Calculated properties

[HISS] trigonal Br2 Cl1 Cs3 (P-3m1), (10-10) face, d_slab = 4.3 Å: theoretical direct gap Eg,dir = 4.809 eV
[DFT-PBEsol] YbAgIn2 (Cmcm): Debye temperature from elastic constants = 216.7 K
[DFT (LDA)] In3GaP2Sb2 (R3m), (11-20) surface, 6.5 Å film: IP = 5.13 eV
[BEEF-vdW] Rh4Pt5Zn (P4/mmm) (remark: doubtful: it includes the strain energy of another functional's geometry): ΔHf = -0.07 eV per atom
[r2SCAN+rVV10] monoclinic Sb1 Se1 (C2/m), two-dimensional crystal, layer count 3: work function φ = 4.81 eV
[BLYP] orthorhombic Al2 Au3 (Pnma), (100) face, d_slab = 17.9 Å (remark: doubtful: it includes the strain energy of another functional's geometry): surface energy = 0.82 J/m^2
[DFT-HSE06] orthorhombic Be1 Br3 Cs1 (Cmc21): ΔHf = -1.56 eV per atom
[DFT-PBEsol] SrCa2Au3 (P4/mmm): average volume per atom = 23.9 Å3/atom